First-principles data

Task: estimate the hybrid DFT (HSE06) result for a pair made of S incorporated on the O sublattice and Sr incorporated on the Hf sublattice ($\mathrm{S_{O}}$–$\mathrm{Sr_{Hf}}$) in monoclinic hafnium dioxide [P2$_1$/c] (charge +1, spin 1/2, on the O site with 3 Hf at a mean 2.08 Å, about C1 symmetry, nucleus: Hf with 6 O at 2.02 to 2.21 Å and 1 S at 2.49 Å, 2.49 Å from the atom with the most spin) (remark: this charge is never the stable one; the isotropic part lacks core polarization).
Answer: isotropic hyperfine coupling constant of ¹⁷⁷Hf -11.8 MHz and ¹⁷⁷Hf dipolar HFC A$_{dip}$ (A∥ = A$_{iso}$ + 2A_dip) -0.80 MHz